First-principles data

rVV10 predicts that MgLaPt in P4/nmm has a ΔEf of -0.88 eV atom⁻¹.

MS1 gives Cd2PbS2Te in P3m1 a ΔEf of -0.43 eV atom⁻¹.

MACE-MPA-0 (machine-learned potential) gives Si6Sn2CGe3 in Fmm2 a ΔEf of 0.27 eV atom⁻¹.

GAM gives ordered GaAs0.4Sb0.6 in Imm2 a ΔEf of -0.21 eV atom⁻¹.